Simulation summary

## a-InGaZnO<sub>4</sub> model prepared by cooling at 270 K/ps, H atom (neighbours Ga at 1.67 Å (which has 4 O), Ga at 1.81 Å (4 O); nearest O at 2.28 and 2.35 Å) at interstitial H (charge -1; as H on metal; nearest metals Ga at 1.7 Å, Ga at 1.8 Å, Ga at 2.5 Å, In at 2.8 Å and Ga at 3.2 Å)
r²SCAN results
remark: such values missed their lab check, which had only other elements; a learned potential made the glass; usually not the lowest form at this charge; includes a lasting rearrangement of the glass
²H C_Q: 0.053 MHz
η (EFG): 0.68